{"compound": "GeSi3C3Sn", "space_group": "P3m1", "system": "-3% uniaxial strain along [0001]", "method": "M06-SX", "density of states within about 0.4 eV of the Fermi level [states/eV per atom]": 0.068}
{"compound": "VSn3Se8", "space_group": "P-3m1", "method": "LDA", "density of states within about 0.4 eV of the Fermi level [states/eV per atom]": 0.579, "spin polarisation near the Fermi level [%]": 30.01, "largest spin moment on one atom [μB]": 0.921}
{"compound": "Pt7LiCu4", "space_group": "Pmm2", "system": "in the unit cell of Ni7LiCu4", "method": "r²SCAN", "density of states within about 0.4 eV of the Fermi level [states/eV per atom]": 0.470}
{"compound": "HfVSn2S8", "space_group": "P3m1", "system": "magnetic ordering: ferromagnetic", "method": "OFR2", "density of states within about 0.4 eV of the Fermi level [states/eV per atom]": 0.268, "spin polarisation near the Fermi level [%]": 81.41, "largest spin moment on one atom [μB]": 1.349}
{"compound": "La2MnIr2", "space_group": "C2/m", "method": "HSE", "density of states within about 0.4 eV of the Fermi level [states/eV per atom]": 0.549, "largest spin moment on one atom [μB]": 3.998}
{"compound": "Sc2Ta2BC2", "space_group": "P1", "method": "HSE", "density of states within about 0.4 eV of the Fermi level [states/eV per atom]": 0.258}
{"compound": "VAu2", "space_group": "Cmcm", "system": "ε_[100] = -4.5%, uniaxial", "method": "r²SCAN", "density of states within about 0.4 eV of the Fermi level [states/eV per atom]": 0.645, "largest spin moment on one atom [μB]": 2.101}
{"compound": "InSb2Se4", "space_group": "C2/m", "system": "C2/m order with 40% unlike pairs", "method": "OFR2", "density of states within about 0.4 eV of the Fermi level [states/eV per atom]": 0.368}
{"compound": "UNi2B2C", "space_group": "I4/mmm", "method": "LDA (VWN)", "density of states within about 0.4 eV of the Fermi level [states/eV per atom]": 1.053, "largest spin moment on one atom [μB]": 0.734}
{"compound": "SnPt4S7Se3", "space_group": "P3m1", "system": "at 1.5 GPa", "method": "LDA", "density of states within about 0.4 eV of the Fermi level [states/eV per atom]": 0.142}
{"compound": "Ti8CoZn3", "space_group": "P4/mmm", "system": "+1.5% [110]/[001] shear strain", "method": "r²SCAN", "density of states within about 0.4 eV of the Fermi level [states/eV per atom]": 0.751, "spin polarisation near the Fermi level [%]": 1.69, "largest spin moment on one atom [μB]": 1.219, "energy relative to the unstrained cell [meV/atom]": 1.260, "shear stress [GPa]": 1.690}
{"compound": "ZrTi4Se10", "space_group": "P-3m1", "method": "r2SCAN+rVV10", "density of states within about 0.4 eV of the Fermi level [states/eV per atom]": 0.284}
{"compound": "GdScCu4", "space_group": "Pnnm", "method": "HSE", "density of states within about 0.4 eV of the Fermi level [states/eV per atom]": 0.517, "spin polarisation near the Fermi level [%]": 3.34, "largest spin moment on one atom [μB]": 7.181}
{"compound": "FeSnPb", "space_group": "Ima2", "system": "spins alternating (100) planes", "method": "r2SCAN+rVV10", "density of states within about 0.4 eV of the Fermi level [states/eV per atom]": 0.796, "largest spin moment on one atom [μB]": 2.696}
{"compound": "Co3Ga2Al", "space_group": "I4/mmm", "system": "I4/mmm ordered phase, 67% dissimilar pairs", "method": "WC", "density of states within about 0.4 eV of the Fermi level [states/eV per atom]": 0.586}
{"compound": "C10Br22", "space_group": "P-1", "system": "-0.8% isotropic strain within the (100) plane", "method": "r2SCAN+D3(BJ)", "density of states within about 0.4 eV of the Fermi level [states/eV per atom]": 0.161, "energy relative to the unstrained cell [meV/atom]": 0.250, "mean in-plane stress, positive in tension [GPa]": -0.166}
{"compound": "FeBiO4", "space_group": "I41/a", "system": "at 6 GPa", "method": "GGA-PBEsol", "density of states within about 0.4 eV of the Fermi level [states/eV per atom]": 0.402, "spin polarisation near the Fermi level [%]": 51.33, "largest spin moment on one atom [μB]": 2.186}
{"compound": "Li2MnZrSe4", "space_group": "P2/m", "system": "alternating spin-up and spin-down (100) planes", "method": "GGA-PBEsol", "density of states within about 0.4 eV of the Fermi level [states/eV per atom]": 0.248, "largest spin moment on one atom [μB]": 4.002, "energy relative to the ferromagnetic start [meV per Mn atom]": -22.36}
{"compound": "Hf3Zr2NbN6", "space_group": "P3m1", "method": "LDA", "density of states within about 0.4 eV of the Fermi level [states/eV per atom]": 0.290}
{"compound": "Ca8Mg5Zn", "space_group": "Cmmm", "system": "at 4 GPa", "method": "LDA", "density of states within about 0.4 eV of the Fermi level [states/eV per atom]": 0.783}
{"compound": "Mg2Hf2SbAs", "space_group": "Cmcm", "system": "-1% biaxial strain in the (001) plane", "method": "HSE", "density of states within about 0.4 eV of the Fermi level [states/eV per atom]": 0.364, "energy relative to the unstrained cell [meV/atom]": 2.971, "mean in-plane stress, positive in tension [GPa]": -2.222}
{"compound": "Ge8SiC7", "space_group": "P3m1", "system": "(0001) plane strained biaxially by +1.6%, remaining dimensions unchanged", "method": "rev-vdW-DF2", "density of states within about 0.4 eV of the Fermi level [states/eV per atom]": 0.248, "energy relative to the unstrained cell [meV/atom]": 5.123, "mean in-plane stress, positive in tension [GPa]": 3.701}
{"compound": "WTiO4", "space_group": "I41md", "system": "+2.4% isotropic strain within the (001) plane", "method": "LDA", "remark": "doubtful: the average over energy may be far from the value at the Fermi level itself, and can even change the other way", "density of states within about 0.4 eV of the Fermi level [states/eV per atom]": 0.495}
{"compound": "Ti4ZnRh", "space_group": "P4/nmm", "system": "at 4 GPa", "method": "BEEF-vdW", "density of states within about 0.4 eV of the Fermi level [states/eV per atom]": 0.744}
{"compound": "AuGa2", "space_group": "Cmce", "method": "BEEF-vdW", "density of states within about 0.4 eV of the Fermi level [states/eV per atom]": 0.310}
{"compound": "PdAg2Cu3Sn6", "space_group": "P3m1", "system": "under uniaxial strain of +2% in the [0001] direction, other dimensions fixed", "method": "GGA-PBEsol", "density of states within about 0.4 eV of the Fermi level [states/eV per atom]": 0.367, "energy relative to the unstrained cell [meV/atom]": 3.166, "uniaxial stress, positive in tension [GPa]": 2.713}
{"compound": "Fe4CoPd3B4", "space_group": "Amm2", "system": "in the unit cell of Fe4CoNi3B4", "method": "GGA-PBEsol", "density of states within about 0.4 eV of the Fermi level [states/eV per atom]": 0.699, "spin polarisation near the Fermi level [%]": -21.05, "largest spin moment on one atom [μB]": 1.712}
{"compound": "W4ReMo3Sn4", "space_group": "Amm2", "method": "SG4", "density of states within about 0.4 eV of the Fermi level [states/eV per atom]": 0.431}
{"compound": "Al2B4N5P", "space_group": "P3m1", "method": "LDA", "density of states within about 0.4 eV of the Fermi level [states/eV per atom]": 0.156}
{"compound": "Zr8Cu2FeNi", "space_group": "P422", "system": "+5.4% [001]/[110] shear strain", "method": "LDA", "density of states within about 0.4 eV of the Fermi level [states/eV per atom]": 1.263}
{"compound": "NbNi2Al8", "space_group": "Immm", "system": "(100) plane strained biaxially by +4.5%, remaining dimensions unchanged", "method": "r2SCAN+rVV10", "remark": "doubtful: the average over energy may be far from the value at the Fermi level itself, and can even change the other way", "density of states within about 0.4 eV of the Fermi level [states/eV per atom]": 0.305}
{"compound": "MnRu2Ga", "space_group": "R-3m", "system": "+1.5% isotropic strain within the (10-10) plane", "method": "HSE12s", "density of states within about 0.4 eV of the Fermi level [states/eV per atom]": 0.452, "largest spin moment on one atom [μB]": 4.118}